DFT results

| compound | functional | remark | minimum activation energy for surface diffusion by hopping [eV] |
|---|---|---|---|
| adsorbed W monomer on Cu(111) stretched biaxially by 3% | r2SCAN+rVV10 | not checked against measurements | 0.018 |
| individual Nb atom on the (0001) surface of Ru | PBEsol | the same calculation in r2SCAN+rVV10 missed its lab check on barriers | 0.512 |